DFT results

Formula, Space group, Case, Functional, Result
rhombohedral MgPb3Se3Te, R3m, in the unit cell of CdPb3Se3Te, hybrid DFT (HSE06), calculated energy gap 1.7 eV
tetragonal Mg2ZnN2, I4/mmm, -, DFT (r2SCAN), volume 12 A^3/atom